DFT results

formula  symmetry  system  method  d_min(V–O), q = +2 [angstrom]  Δr(V) from the lattice site, q = +2 [angstrom]  d_min(V–O), q = +1 [angstrom]  Δr(V) from the lattice site, q = +1 [angstrom]  d_min(V–O), q = 0 [angstrom]  Δr(V) from the lattice site, q = 0 [angstrom]
beta-Ga2O3  C2/m  vanadium (V, which isn't a vacancy) on Ga's site, on the 4i site with 6 O neighbours at a mean 2.00 Å  DFT-HSE06  1.71  0.17  1.85  0.03  1.94  0.03